formula  system  functional  remark  initial-state part of the Ge 2p shift (relative to the perfect crystal) [eV]  final-state (screening) part of the Ge 2p shift (relative to the perfect crystal) [eV]
α-Ge  complex formed by a substitutional S impurity and an O interstitial (S_Ge–O_i), at the measured lattice, charge 0, atom: Ge with 1 O at 1.77 Å, 1 S at 2.34 Å and 2 Ge at 2.42 to 2.46 Å, 1.8 Å from the defect  r²SCAN ΔSCF  such values missed their lab check; one k-point can split like atoms by about 0.3 eV  0.53  0.33